Relaxed structures from a DFT study of interstitial Ta in MgZn7Se8 (F-43m)

They can include metastable forms and reference structures, such as a clean host or a free molecule. Learned potentials proposed many of the starting structures, and made any amorphous part.

A periodic cell (Mg4Se32TaZn28, charge +4, net moment 1 μB), relaxed in r2SCAN with forces of up to 0.12 eV/Å left:
65
Lattice="0 11.4043 0 -11.4043 0 0 0 0 11.4043" pbc="T T T"
Zn -5.697 0.03 0.021
Zn -8.684 2.75 0.033
Zn -8.525 8.537 0.022
Mg -11.355 11.364 0.054
Ta -4.364 4.655 1.328
Se -1.541 4.333 1.422
Se -9.955 7.132 1.445
Se -4.298 7.064 1.411
Se -7.109 10.019 1.428
Se -9.974 1.49 1.542
Se -4.25 1.52 1.451
Se -6.97 4.316 1.465
Se -1.484 9.945 1.481
Zn -11.341 8.618 2.835
Zn -8.539 0.002 2.885
Zn -2.808 0.009 2.904
Zn -0.008 2.881 2.949
Zn -8.553 5.81 2.926
Zn -5.812 2.675 3
Zn -5.805 8.652 2.95
Zn -2.657 5.943 3.075
Se -9.886 4.268 4.241
Se -4.285 4.336 4.167
Se -4.21 9.934 4.231
Se -1.412 1.45 4.299
Se -7.125 7.175 4.326
Se -9.967 10.03 4.285
Se -7.203 1.419 4.375
Se -1.327 7.301 4.366
Zn -11.382 0.027 5.734
Zn -2.771 2.887 5.7
Mg -11.357 5.676 5.742
Zn -5.723 5.779 5.744
Zn -8.544 8.663 5.737
Mg -5.649 11.362 5.747
Zn -8.569 2.894 5.792
Zn -2.846 8.605 5.788
Se -4.166 1.488 7.136
Se -9.994 7.277 7.115
Se -9.957 1.452 7.16
Se -1.465 4.279 7.211
Se -7.101 4.355 7.226
Se -4.256 7.132 7.155
Se -7.128 9.97 7.225
Se -1.412 10.032 7.152
Zn -5.679 2.736 8.435
Zn -11.343 2.899 8.539
Zn -8.611 6.004 8.513
Zn -8.554 0.018 8.571
Zn -2.826 -0.001 8.576
Zn -2.784 5.806 8.569
Zn -5.691 8.541 8.581
Zn -11.38 8.654 8.578
Se -1.332 1.419 9.908
Se -7.103 1.512 10.015
Se -9.891 4.355 9.998
Se -7.078 7.152 10.026
Se -1.38 7.173 9.989
Se -9.882 9.96 9.987
Se -4.285 10.022 9.998
Se -4.22 4.305 10.13
Mg -6.815 4.663 10.277
Zn -2.706 2.666 11.303
Zn -2.769 8.651 11.302
Zn -11.374 5.767 11.402

A periodic cell (Mg4Se32TaZn28, charge +4, net moment 1 μB), relaxed in r2SCAN with forces of up to 0.20 eV/Å left:
65
Lattice="0 11.4043 0 -11.4043 0 0 0 0 11.4043" pbc="T T T"
Zn -8.518 2.811 0.005
Mg -5.696 5.691 0.019
Zn -2.876 8.553 0.012
Mg -11.392 11.401 0.018
Zn -5.702 11.372 0.03
Se -1.481 9.961 1.446
Se -9.905 1.426 1.465
Se -4.292 1.382 1.485
Se -7.126 4.2 1.459
Se -1.449 4.217 1.501
Se -9.943 7.14 1.483
Se -4.258 7.168 1.466
Se -7.106 9.972 1.488
Ta -11.397 5.679 2.784
Zn -11.382 2.54 2.94
Zn -5.703 2.823 2.883
Zn -8.268 5.674 2.914
Zn -3.129 5.68 2.918
Zn -5.697 8.527 2.887
Zn -0.008 8.825 2.901
Zn -8.55 11.38 2.883
Zn -2.846 11.375 2.883
Se -9.958 4.256 4.231
Se -1.427 7.128 4.207
Se -7.172 1.451 4.253
Se -4.228 9.914 4.254
Se -9.936 9.992 4.348
Se -1.469 1.369 4.363
Se -4.31 4.211 4.354
Se -7.088 7.148 4.353
Zn -5.705 5.674 5.749
Mg -5.696 11.391 5.704
Zn -0.001 11.373 5.749
Zn -2.886 2.803 5.79
Zn -8.514 8.57 5.779
Mg -0.007 5.697 5.935
Zn -8.347 2.612 5.971
Zn -3.085 8.747 5.989
Se -10.009 1.395 7.176
Se -4.264 1.42 7.203
Se -1.489 4.195 7.211
Se -7.133 4.287 7.172
Se -4.287 7.073 7.181
Se -9.912 7.184 7.205
Se -7.127 9.948 7.195
Se -1.402 9.956 7.175
Zn -5.727 2.816 8.569
Zn -0.015 2.836 8.582
Zn -8.574 5.7 8.583
Zn -2.844 5.667 8.586
Zn -11.387 8.526 8.59
Zn -5.688 8.551 8.584
Zn -8.524 11.393 8.573
Zn -2.866 11.371 8.576
Se -1.445 1.421 9.95
Se -4.272 4.24 9.944
Se -7.138 7.123 9.945
Se -9.954 9.955 9.95
Se -7.112 1.397 10.01
Se -9.948 4.226 9.986
Se -1.45 7.137 9.989
Se -4.275 9.966 10.009
Zn -3.153 2.539 11.148
Zn -0.004 5.67 11.182
Zn -8.265 8.815 11.158

A periodic cell (Mg4Se32TaZn28, charge +3, net moment 2 μB), relaxed in r2SCAN with forces of up to 0.13 eV/Å left:
65
Lattice="0 11.4043 0 -11.4043 0 0 0 0 11.4043" pbc="T T T"
Mg -5.673 5.689 0.041
Se -4.276 1.421 1.413
Se -1.415 4.278 1.419
Se -9.954 7.178 1.422
Se -7.25 9.98 1.434
Se -1.342 9.998 1.423
Se -9.948 1.365 1.463
Se -7.193 4.24 1.453
Se -4.231 7.212 1.461
Ta -9.937 9.961 1.46
Zn -5.657 2.908 2.813
Zn -2.885 5.68 2.821
Zn -2.861 0.064 2.889
Zn -0.055 2.863 2.896
Zn -8.508 5.671 2.914
Zn -5.696 8.512 2.903
Zn -0.185 8.414 3.011
Zn -8.42 0.235 3.099
Se -9.95 4.23 4.225
Se -9.954 10.004 4.242
Se -4.231 9.955 4.205
Se -1.441 1.444 4.294
Se -7.045 1.588 4.344
Se -4.284 4.306 4.264
Se -7.124 7.125 4.293
Se -1.546 7.096 4.321
Zn -0.048 0.069 5.741
Zn -2.886 2.888 5.708
Mg -11.365 5.704 5.717
Zn -5.684 5.707 5.724
Zn -8.507 8.503 5.749
Zn -2.881 8.597 5.736
Mg -5.674 11.375 5.726
Zn -8.581 2.894 5.754
Se -9.991 1.439 7.147
Se -4.266 1.485 7.139
Se -7.131 4.296 7.119
Se -1.484 4.296 7.118
Se -4.279 7.163 7.119
Se -1.414 10 7.141
Se -9.952 7.197 7.193
Se -7.197 9.967 7.178
Zn -2.903 0.022 8.51
Zn -5.695 2.886 8.533
Zn -0.015 2.949 8.489
Zn -8.577 5.663 8.521
Zn -2.886 5.706 8.525
Zn -5.661 8.611 8.513
Zn -8.531 0.059 8.562
Zn -0.057 8.527 8.566
Se -1.574 1.61 9.805
Se -7.045 7.075 9.83
Se -4.263 4.276 9.934
Se -7.12 1.453 9.966
Se -9.987 4.285 9.988
Se -1.447 7.124 9.975
Se -4.274 10.006 9.994
Se -9.946 9.952 10.061
Mg -0.171 0.234 11.188
Zn -8.422 8.31 11.19
Zn -5.708 0.052 11.363
Zn -8.528 2.862 11.357
Zn -2.899 2.902 11.397
Zn -0.05 5.688 11.359
Zn -2.863 8.534 11.355

A periodic cell (Mg4Se32TaZn28, charge +2, net moment 3 μB), relaxed in r2SCAN with forces of up to 0.17 eV/Å left:
65
Lattice="0 11.4043 0 -11.4043 0 0 0 0 11.4043" pbc="T T T"
Zn -8.591 8.592 0.007
Mg -11.379 11.389 0.043
Se -4.253 1.415 1.439
Se -7.076 4.269 1.437
Se -1.412 4.255 1.445
Se -9.952 7.117 1.431
Se -7.111 9.956 1.436
Se -9.914 1.474 1.466
Ta -4.242 4.236 1.466
Se -4.252 7.074 1.456
Se -1.465 9.922 1.464
Zn -11.358 8.573 2.831
Zn -8.574 11.359 2.834
Zn -11.368 2.795 2.91
Zn -8.533 5.735 2.888
Zn -5.735 8.528 2.894
Zn -2.794 11.366 2.906
Zn -5.858 2.691 3.013
Zn -2.68 5.83 3.035
Se -9.914 4.24 4.232
Se -4.236 9.918 4.231
Se -7.237 1.375 4.329
Se -1.401 1.402 4.306
Se -4.258 4.261 4.287
Se -7.13 7.13 4.314
Se -1.369 7.24 4.326
Se -9.973 9.976 4.279
Zn -2.798 2.799 5.746
Mg -11.377 5.661 5.725
Zn -5.728 5.731 5.743
Zn -8.569 8.568 5.731
Zn -2.87 8.569 5.747
Zn -11.383 11.379 5.733
Mg -5.651 11.387 5.725
Zn -8.575 2.87 5.751
Se -9.971 1.426 7.137
Se -9.964 7.165 7.149
Se -7.157 9.969 7.142
Se -1.425 9.972 7.137
Se -4.238 1.477 7.197
Se -1.469 4.243 7.191
Se -7.112 4.274 7.151
Se -4.27 7.117 7.152
Zn -11.36 2.874 8.537
Zn -8.593 5.699 8.518
Zn -5.687 8.606 8.513
Zn -8.567 11.376 8.547
Zn -2.869 11.361 8.538
Zn -5.741 2.817 8.585
Zn -2.817 5.733 8.58
Zn -11.386 8.565 8.553
Se -7.27 7.288 9.822
Se -1.371 1.381 9.868
Se -7.13 1.391 9.983
Se -9.956 4.276 9.995
Se -4.256 4.256 10.033
Se -1.396 7.13 9.984
Se -9.962 9.963 9.951
Se -4.265 9.961 9.998
Mg -5.878 5.9 11.22
Zn -2.686 2.677 11.265
Zn -8.535 2.817 11.373
Zn -11.37 5.73 11.385
Zn -2.816 8.531 11.386
Zn -5.728 11.365 11.384

A periodic cell (Mg4Se32TaZn28, charge +1, net moment 2 μB), relaxed in r2SCAN with forces of up to 0.14 eV/Å left:
65
Lattice="0 11.4043 0 -11.4043 0 0 0 0 11.4043" pbc="T T T"
Zn -0.045 5.686 0.012
Mg -0.018 11.398 0.018
Se -4.195 1.336 1.35
Se -7.21 4.373 1.325
Se -10.006 7.128 1.402
Se -1.487 9.911 1.438
Se -7.143 9.954 1.414
Se -9.953 1.472 1.45
Se -1.485 4.231 1.468
Se -4.301 7.043 1.464
Ta -4.377 4.152 1.556
Zn -8.579 5.744 2.847
Zn -11.368 8.597 2.809
Zn -8.589 11.375 2.815
Zn -0.008 2.805 2.893
Zn -5.749 8.52 2.866
Zn -2.815 11.361 2.877
Zn -5.92 2.743 2.954
Zn -2.7 5.831 3.027
Se -9.953 4.248 4.224
Se -4.257 9.917 4.225
Se -7.26 1.407 4.299
Se -1.428 1.393 4.304
Se -7.165 7.129 4.293
Se -1.376 7.276 4.295
Se -9.989 9.994 4.265
Se -4.18 4.363 4.36
Mg -5.67 0.014 5.687
Zn -2.814 2.825 5.738
Zn -8.597 2.885 5.735
Zn -5.734 5.738 5.719
Mg -0.015 5.683 5.705
Zn -8.591 8.57 5.708
Zn -2.887 8.562 5.736
Zn -0.009 11.375 5.728
Se -9.995 1.435 7.115
Se -7.14 4.288 7.144
Se -9.994 7.177 7.139
Se -7.186 9.999 7.104
Se -1.452 9.969 7.134
Se -4.255 1.478 7.185
Se -1.484 4.26 7.192
Se -4.286 7.12 7.153
Zn -11.375 2.89 8.516
Zn -8.618 5.716 8.519
Zn -5.704 8.637 8.462
Zn -8.59 11.398 8.532
Zn -2.886 11.37 8.541
Zn -5.756 2.83 8.579
Zn -2.873 5.697 8.604
Zn -0.033 8.545 8.558
Se -1.386 1.408 9.839
Se -7.278 7.322 9.783
Se -9.997 9.969 9.924
Se -7.165 1.403 9.977
Se -10.005 4.295 9.977
Se -1.441 7.108 9.993
Se -4.288 9.951 9.982
Se -4.308 4.237 10.057
Mg -5.913 5.902 11.204
Zn -2.739 2.666 11.267
Zn -8.581 2.848 11.362
Zn -2.874 8.495 11.402
Zn -8.622 8.588 11.384
Zn -5.74 11.374 11.37

A periodic cell (Mg4Se32TaZn28, net moment 1 μB), relaxed in r2SCAN with forces of up to 0.21 eV/Å left:
65
Lattice="0 11.4043 0 -11.4043 0 0 0 0 11.4043" pbc="T T T"
Zn -5.795 0.077 0.019
Zn -8.543 2.871 0.025
Zn -8.612 8.566 0.03
Ta -1.332 6.981 1.321
Se -9.924 1.441 1.44
Se -4.298 1.404 1.428
Se -1.444 4.057 1.412
Se -4.256 7.231 1.363
Se -1.433 9.863 1.43
Se -7.138 9.988 1.415
Se -7.172 4.297 1.462
Se -9.982 7.29 1.643
Zn -8.481 0.061 2.827
Zn -5.696 2.884 2.822
Zn -5.705 8.583 2.831
Zn -2.854 11.361 2.831
Zn -11.373 2.793 2.864
Zn -2.866 5.55 2.851
Zn -8.576 5.72 2.905
Zn -11.225 8.774 3.109
Se -7.13 1.519 4.238
Se -9.961 4.229 4.249
Se -1.371 7.25 4.236
Se -4.258 9.951 4.234
Se -1.442 1.404 4.268
Se -4.297 4.306 4.281
Se -7.134 7.177 4.275
Se -9.87 10.188 4.403
Mg -5.707 0.024 5.687
Zn -8.548 2.878 5.703
Zn -2.836 2.879 5.673
Mg -11.386 5.727 5.693
Zn -5.723 5.761 5.685
Zn -8.55 8.585 5.734
Zn -2.859 8.58 5.682
Zn -0.027 0.084 5.768
Se -9.971 1.475 7.145
Se -4.252 1.511 7.111
Se -7.117 4.316 7.099
Se -4.297 7.159 7.107
Se -1.431 9.99 7.104
Se -1.476 4.288 7.156
Se -9.961 7.193 7.17
Se -7.168 9.989 7.166
Zn -2.852 0.041 8.462
Zn -5.732 2.859 8.524
Zn -0.035 2.857 8.526
Zn -8.525 5.747 8.512
Zn -5.736 8.575 8.539
Zn -8.585 0.013 8.566
Zn -2.918 5.711 8.557
Zn -0.054 8.562 8.573
Se -1.464 1.431 9.901
Se -9.901 4.225 9.882
Se -4.272 4.218 9.933
Se -7.192 7.198 9.949
Se -9.965 9.935 9.934
Se -4.41 10.169 9.877
Se -7.169 1.47 9.962
Se -1.644 7.273 9.958
Zn -3.101 8.751 11.226
Zn -11.269 5.559 11.251
Zn -2.893 2.777 11.353
Mg -5.71 5.723 11.362
Mg -0.001 11.397 11.387

A periodic cell (Mg4Se32TaZn28, net moment 1 μB), relaxed in r2SCAN with forces of up to 0.21 eV/Å left:
65
Lattice="0 11.4043 0 -11.4043 0 0 0 0 11.4043" pbc="T T T"
Zn -5.665 0.035 0.007
Zn -8.507 2.886 0.015
Zn -8.532 8.578 0.029
Zn -2.853 8.591 0.048
Mg -11.348 11.401 0.039
Zn -2.777 2.813 0.12
Zn -11.361 5.677 0.065
Mg -5.686 5.718 0.073
Se -9.969 7.153 1.431
Se -7.106 10.033 1.417
Se -4.271 1.429 1.5
Se -9.876 1.478 1.461
Se -7.133 4.244 1.524
Se -1.385 4.29 1.503
Se -4.215 7.184 1.507
Se -1.425 9.942 1.475
Zn -11.312 2.875 2.85
Zn -8.591 5.695 2.823
Zn -5.672 8.627 2.829
Zn -2.858 11.354 2.835
Zn -8.516 0.024 2.879
Zn -2.81 5.741 2.914
Zn -11.375 8.564 2.882
Zn -5.67 2.876 2.952
Se -7.231 7.245 4.141
Se -1.314 1.327 4.156
Se -7.135 1.472 4.298
Se -9.925 4.268 4.273
Se -1.422 7.192 4.287
Se -9.95 10.004 4.287
Se -4.228 9.959 4.277
Se -4.228 4.338 4.406
Zn -2.655 2.659 5.561
Zn -5.942 5.877 5.562
Zn -8.542 2.87 5.714
Mg -0.012 5.69 5.742
Zn -2.861 8.534 5.729
Zn -8.56 8.586 5.729
Zn -11.371 11.391 5.735
Mg -5.65 0.037 5.75
Se -4.448 7.138 6.999
Se -9.948 1.428 7.142
Se -1.426 4.092 7.086
Se -7.174 4.389 7.103
Se -1.413 9.973 7.141
Se -4.118 1.476 7.166
Se -9.949 7.182 7.172
Se -7.129 9.953 7.166
Ta -4.15 4.399 7.335
Zn -8.541 11.384 8.531
Zn -2.782 0.003 8.599
Zn -11.391 2.809 8.587
Zn -5.779 2.828 8.631
Zn -8.566 5.765 8.596
Zn -5.722 8.532 8.579
Zn -11.366 8.593 8.553
Zn -2.72 5.835 8.869
Se -7.144 1.409 9.981
Se -1.421 1.451 10.017
Se -9.963 4.282 9.991
Se -7.145 7.163 10.004
Se -9.909 9.959 9.957
Se -4.262 9.985 9.98
Se -1.304 7.23 10.112
Se -4.259 4.144 10.168

A periodic cell (Mg4Se32TaZn28, charge -1), relaxed in r2SCAN with forces of up to 0.15 eV/Å left:
65
Lattice="0 11.4043 0 -11.4043 0 0 0 0 11.4043" pbc="T T T"
Mg -0.027 0.01 0.031
Zn -8.527 2.819 0.033
Zn -2.541 8.519 0.018
Mg -5.621 5.378 0.094
Ta -6.247 8.397 0.057
Se -4.275 1.421 1.391
Se -1.446 4.197 1.417
Se -10.171 7.127 1.356
Se -4.139 7.179 1.394
Se -9.95 1.425 1.478
Se -7.23 4.176 1.54
Se -1.396 9.971 1.55
Zn -7.674 6.779 1.689
Se -6.866 10.194 1.734
Zn -2.884 0.005 2.833
Zn -5.738 2.789 2.845
Zn -11.357 2.885 2.942
Zn -2.833 5.566 2.904
Zn -0.037 8.476 2.894
Zn -8.677 0.035 2.994
Zn -5.614 8.453 3.089
Se -9.86 4.337 4.085
Se -1.471 7.066 4.249
Se -7.173 1.431 4.295
Se -1.454 1.417 4.256
Se -4.31 4.202 4.282
Se -7.152 7.053 4.283
Se -10.027 9.903 4.314
Se -4.148 9.929 4.309
Zn -8.652 2.933 5.582
Mg -11.336 5.577 5.64
Zn -2.861 2.805 5.724
Zn -5.668 5.704 5.738
Zn -8.573 8.444 5.691
Zn -2.871 8.391 5.737
Mg -5.695 11.351 5.72
Zn -0.086 11.365 5.688
Se -10.116 1.524 7.017
Se -7.136 4.192 7.069
Se -1.496 4.248 7.128
Se -4.345 7.154 7.126
Se -1.471 9.907 7.097
Se -7.348 10.033 7.094
Se -4.247 1.389 7.187
Se -9.929 7.066 7.183
Zn -8.789 0.132 8.429
Zn -2.963 5.715 8.442
Zn -5.729 2.818 8.528
Zn -0.091 2.869 8.537
Zn -0.079 8.447 8.471
Zn -8.536 5.573 8.552
Zn -2.881 11.299 8.569
Zn -7.08 9.558 9.398
Se -6.652 6.756 9.601
Se -10.172 10.005 9.799
Se -7.184 1.391 9.924
Se -1.465 1.39 9.915
Se -4.165 4.116 9.896
Se -1.411 6.994 9.91
Se -9.981 4.195 9.983
Se -4.153 9.811 10.135
Zn -8.795 8.536 11.251
Zn -5.663 11.4 11.302
Zn -2.814 2.77 11.378
Zn -0.037 5.601 11.39

A periodic cell (Mg4Se32TaZn28, charge +5), relaxed in r2SCAN with forces of up to 0.28 eV/Å left:
65
Lattice="0 11.4043 0 -11.4043 0 0 0 0 11.4043" pbc="T T T"
Mg -11.401 0.004 0.016
Se -4.226 1.406 1.372
Se -1.394 4.239 1.371
Se -10 7.179 1.373
Se -7.167 10.012 1.372
Se -9.931 1.476 1.467
Se -7.089 4.316 1.53
Se -4.314 7.091 1.539
Se -1.469 9.937 1.465
Zn -8.561 0.004 2.83
Zn -11.403 2.846 2.829
Zn -0.01 8.555 2.827
Zn -2.851 11.396 2.827
Zn -5.678 2.517 2.858
Zn -8.887 5.727 2.858
Ta -5.705 5.7 2.924
Zn -2.531 5.666 2.864
Zn -5.738 8.875 2.864
Se -1.407 1.406 4.225
Se -9.999 9.998 4.226
Se -7.209 1.438 4.271
Se -9.968 4.197 4.27
Se -4.306 4.309 4.284
Se -7.096 7.1 4.282
Se -1.44 7.205 4.263
Se -4.2 9.966 4.264
Mg -5.698 0.003 5.69
Zn -8.593 2.813 5.743
Mg -11.403 5.708 5.69
Zn -2.823 8.582 5.735
Zn -0.007 11.398 5.697
Zn -2.526 2.525 6.003
Zn -8.879 8.878 6.004
Zn -5.712 5.693 6.116
Se -9.997 1.408 7.126
Se -1.416 9.989 7.12
Se -4.256 1.426 7.168
Se -7.188 4.216 7.195
Se -1.422 4.258 7.16
Se -9.98 7.149 7.168
Se -4.226 7.179 7.184
Se -7.148 9.983 7.161
Zn -2.822 5.676 8.547
Zn -5.729 8.583 8.547
Zn -0.012 8.578 8.548
Zn -2.827 11.394 8.547
Zn -8.581 0 8.552
Zn -5.673 2.823 8.556
Zn -0.002 2.825 8.551
Zn -8.582 5.731 8.556
Se -1.439 1.435 9.93
Se -4.184 4.193 9.9
Se -7.212 7.221 9.9
Se -9.971 9.967 9.929
Se -7.097 1.407 9.954
Se -10 4.31 9.954
Se -1.41 7.102 9.951
Se -4.304 9.998 9.95
Zn -8.835 2.572 11.08
Mg -5.697 5.708 11.072
Zn -2.564 8.844 11.078
Zn -2.808 2.813 11.347
Zn -8.592 8.597 11.348
Zn -5.693 0.002 11.397
Zn -0.001 5.714 11.398

A periodic cell (Mg4Se32TaZn28, charge +4, net moment 1 μB), relaxed in r2SCAN with forces of up to 0.18 eV/Å left:
65
Lattice="0 11.4043 0 -11.4043 0 0 0 0 11.4043" pbc="T T T"
Zn -8.564 2.873 0.003
Zn -2.856 8.567 0.011
Se -9.915 1.436 1.423
Se -7.193 4.296 1.423
Se -9.971 7.163 1.446
Se -4.279 7.203 1.435
Se -1.434 9.941 1.427
Se -4.304 1.446 1.454
Se -1.419 4.26 1.459
Se -7.163 9.973 1.451
Zn -8.563 5.724 2.845
Zn -0.019 8.566 2.85
Zn -8.573 0.004 2.861
Ta -2.854 2.846 2.863
Zn -11.122 2.856 2.869
Zn -6.009 2.852 2.862
Zn -2.871 5.953 2.869
Zn -5.727 8.563 2.856
Zn -2.866 11.15 2.866
Se -7.212 1.427 4.297
Se -1.4 1.443 4.26
Se -9.906 4.294 4.281
Se -4.305 4.265 4.26
Se -7.156 7.153 4.26
Se -1.441 7.203 4.28
Se -4.286 9.914 4.284
Se -9.974 9.967 4.26
Zn -8.573 2.863 5.728
Mg -11.382 5.741 5.724
Zn -8.565 8.56 5.726
Zn -2.862 8.562 5.724
Mg -5.731 11.381 5.737
Zn -2.863 2.85 5.956
Zn -5.976 5.97 5.966
Zn -11.145 11.143 5.98
Se -7.152 4.266 7.149
Se -4.265 7.147 7.148
Se -4.288 1.437 7.202
Se -9.974 1.455 7.158
Se -1.438 4.287 7.179
Se -9.94 7.178 7.175
Se -7.179 9.939 7.176
Se -1.455 9.975 7.158
Zn -2.865 0.009 8.571
Zn -5.724 2.865 8.57
Zn -0.016 2.871 8.559
Zn -8.564 5.727 8.559
Zn -2.849 5.716 8.559
Zn -11.387 8.562 8.561
Zn -5.728 8.559 8.56
Zn -8.566 11.386 8.561
Se -1.438 1.444 9.923
Se -4.271 4.284 9.914
Se -7.178 7.178 9.937
Se -9.941 9.943 9.939
Se -7.161 1.454 9.968
Se -9.971 4.27 9.965
Se -1.45 7.16 9.969
Se -4.266 9.972 9.972
Zn -11.148 5.979 11.147
Zn -5.985 11.147 11.147
Zn -2.873 2.853 11.174
Mg -5.72 5.742 11.373
Zn -8.565 8.562 11.384
Mg -11.382 11.392 11.373

A periodic cell (Mg4Se32TaZn28, charge +4, net moment 1 μB), relaxed in r2SCAN with forces of up to 0.13 eV/Å left:
65
Lattice="0 11.4043 0 -11.4043 0 0 0 0 11.4043" pbc="T T T"
Mg -0.016 0.025 0.015
Zn -8.536 2.82 0.05
Zn -2.843 2.841 0.033
Mg -5.685 5.686 0.024
Zn -0.05 5.73 0.047
Zn -5.731 0.046 0.053
Zn -2.817 8.534 0.061
Zn -8.642 8.625 0.077
Se -4.283 1.435 1.429
Se -1.43 4.286 1.428
Se -9.971 7.124 1.443
Se -7.133 9.968 1.436
Se -9.954 1.476 1.464
Se -7.167 4.267 1.468
Se -4.273 7.175 1.471
Se -1.465 9.96 1.463
Zn -2.842 0.031 2.839
Zn -8.525 0.07 2.81
Zn -5.729 2.818 2.817
Zn -0.033 2.842 2.841
Zn -8.624 5.627 2.832
Zn -2.809 5.746 2.808
Zn -0.063 8.534 2.816
Zn -5.653 8.616 2.845
Se -9.98 4.242 4.25
Se -4.167 4.193 4.166
Se -4.241 9.974 4.24
Se -10.084 10.104 4.158
Se -1.431 1.435 4.28
Se -7.161 1.472 4.267
Se -1.473 7.174 4.272
Se -7.139 7.119 4.409
Zn -5.52 5.471 5.519
Zn -8.761 8.751 5.461
Zn -8.641 2.809 5.633
Mg -5.686 0.009 5.685
Zn -0.054 0.045 5.729
Zn -2.818 2.817 5.728
Mg -0.024 5.687 5.684
Zn -2.846 8.615 5.651
Se -9.971 1.427 7.135
Se -7.11 4.364 7.108
Se -4.411 7.12 7.137
Se -9.835 7.204 7.142
Se -1.439 9.969 7.13
Se -4.269 1.472 7.16
Se -1.47 4.267 7.165
Ta -7.152 7.13 7.151
Se -7.178 9.823 7.176
Zn -2.811 0.071 8.524
Zn -0.051 2.821 8.534
Zn -8.626 0.042 8.624
Zn -5.637 2.809 8.638
Zn -2.837 5.627 8.62
Zn -0.082 8.623 8.637
Zn -8.728 5.458 8.727
Zn -5.463 8.752 8.76
Se -7.143 7.204 9.833
Se -7.137 1.427 9.97
Se -1.465 1.477 9.953
Se -4.251 4.241 9.977
Se -1.447 7.123 9.968
Se -9.959 9.942 9.953
Se -10.085 4.187 10.083
Se -4.16 10.104 10.082

A periodic cell (Mg4Se32TaZn28, net moment 1 μB), relaxed in r2SCAN with forces of up to 0.14 eV/Å left:
65
Lattice="0 11.4043 0 -11.4043 0 0 0 0 11.4043" pbc="T T T"
Zn -8.628 2.838 0.019
Mg -5.748 5.692 0.039
Zn -2.883 8.557 0.024
Se -4.201 1.375 1.347
Se -10.101 7.3 1.336
Se -1.446 4.302 1.44
Se -7.129 9.944 1.407
Se -9.983 1.408 1.452
Se -7.352 4.346 1.45
Se -4.258 7.147 1.466
Se -1.499 9.974 1.455
Zn -5.565 2.678 2.743
Zn -8.793 5.874 2.674
Zn -0.016 2.834 2.811
Zn -8.617 11.305 2.809
Zn -2.882 5.722 2.888
Zn -5.711 8.524 2.856
Zn -0.087 8.608 2.877
Zn -2.856 11.401 2.879
Se -9.937 4.269 4.143
Se -7.233 1.252 4.232
Ta -7.042 4.115 4.195
Se -4.244 9.927 4.241
Se -1.453 1.461 4.289
Se -7.114 7.026 4.27
Se -1.458 7.161 4.262
Se -10.008 9.936 4.298
Se -4.263 4.435 4.483
Zn -11.399 0.029 5.681
Mg -11.373 5.685 5.676
Zn -8.559 8.487 5.704
Zn -2.803 8.603 5.693
Mg -5.703 11.368 5.712
Zn -8.558 2.727 5.789
Zn -2.873 2.871 5.769
Zn -5.535 5.878 5.966
Se -1.41 10.036 7.127
Se -10.011 1.446 7.165
Se -4.265 1.446 7.175
Se -1.459 4.285 7.174
Se -7.03 4.352 7.182
Se -9.968 7.153 7.171
Se -7.182 9.922 7.156
Se -4.187 7.313 7.261
Zn -8.532 0.018 8.538
Zn -0.017 8.582 8.543
Zn -2.858 0.022 8.57
Zn -5.664 2.857 8.592
Zn -0.023 2.907 8.574
Zn -8.554 5.735 8.557
Zn -2.84 5.732 8.589
Zn -5.732 8.636 8.626
Se -1.458 1.486 9.933
Se -7.157 7.17 9.95
Se -9.946 9.979 9.905
Se -7.141 1.452 9.995
Se -9.993 4.307 9.979
Se -4.241 4.275 9.975
Se -1.432 7.171 9.987
Se -4.271 10.017 10.01
Zn -8.543 8.593 11.343
Zn -2.818 2.892 11.385
Zn -0.035 5.722 11.396
Zn -5.733 11.399 11.403
Mg -0.032 11.393 11.373
